Computed values

clean W(110) surface, reaction Mo(CO)6 → Mo(CO)5* + CO* at a full inhibitor layer of bis(dimethylamino)dimethylsilane (bound by SiMe2(NMe2)2 → SiC4H12N* + C2H6N*; 1.3 per nm²), lateral cell area: 1.48 nm²
functional: optB88-vdW//r²SCAN+rVV10
remark: not checked against measurements; other bonds change too; the inhibitors move aside, over an unknown barrier; the top may be a constrained point on the way into the layer
apparent barrier (transition state vs. separated reactants): 0.04 eV
inhibitor-induced shift in transition-state energy (inhibited minus uninhibited surface, each at its best site): 4.54 eV